DFT results

## gas-phase reaction [Sn(NEt2)2]2 → 2 Sn(NEt2)2
r2SCAN-D4//PBE0-D3(BJ) results
remark: not checked against measurements
dissociation enthalpy at 298 K: 117.3 kJ mol⁻¹

## gas-phase reaction [GaMe2I]2 → 2 GaMe2I
ωB97M-V//PBE0-D3(BJ) results
dissociation enthalpy at 298 K: 92.1 kJ mol⁻¹
ΔG_rxn at 298 K and 1 bar: 38 kJ mol⁻¹
ΔG_rxn at 500 K and 1 bar: 0.0 kJ mol⁻¹
ΔG_rxn at 700 K and 1 bar: -37 kJ mol⁻¹

## gas-phase reaction [GaBr3]2 → 2 GaBr3
r2SCAN-D4//PBE0-D3(BJ) results
dissociation enthalpy at 298 K: 83.6 kJ mol⁻¹

## gas-phase reaction [InMe3]2 → 2 InMe3
ωB97M(2)//PBE0-D3(BJ) results
dissociation enthalpy at 298 K: 34.7 kJ mol⁻¹